First-principles data

| formula | symmetry | system | functional | d_min(Pt–Si) at peak stress (neighbor pairs of the unstrained lattice) [angstrom] | longest Pt-Si distance at maximum stress among pairs that are neighbours in the undeformed lattice [angstrom] | shortest interatomic distance d(Pt–Pt) at the highest stress for pairs that were neighbours before straining [angstrom] | maximum Pt-Pt distance at maximum stress among pairs that are neighbors at zero strain [angstrom] |
|---|---|---|---|---|---|---|---|
| Pt2Si | I4/mmm | in shear on (011) along [100], other stresses relaxed | r²SCAN | 2.4 | 2.56 | 2.71 | 3.00 |